Calculated properties

Q: What does SevenNet-0 (machine-learned potential) give for Rb<sub>3</sub>LaBr<sub>6</sub> (space group R-3)?
A: The elastic stiffness constant C<sub>44</sub> is 3.30 GPa, the Voigt-Reuss-Hill Poisson ratio ν<sub>VRH</sub> is 0.363, the v<sub>L</sub> (polycrystal) is 1.951 km/s, the isotropic aggregate V<sub>S</sub> is 0.905 km/s and the Debye temperature Θ<sub>D</sub> from the average sound velocity is 84.35 K.

Task: estimate the PBEsol result for SrPt<sub>3</sub>Si<sub>2</sub> (space group P6/mmm).
Answer: elastic stiffness constant C<sub>44</sub> 64.06 GPa, Voigt-Reuss-Hill Poisson ratio ν<sub>VRH</sub> 0.342, v<sub>L</sub> (polycrystal) 4.407 km/s, isotropic aggregate V<sub>S</sub> 2.158 km/s and Debye temperature Θ<sub>D</sub> from the average sound velocity 278.2 K